[GGA-PBEsol] wurtzite GaN, point defect Ni_i, charge +2, 2 unpaired electrons: d(Ni–Ga) for the 4th–6th nearest Ga atoms = 2.56 angstrom, Ni–Ga stretching force constant for the 4th to 6th nearest Ga atoms = 3.8 eV/Å²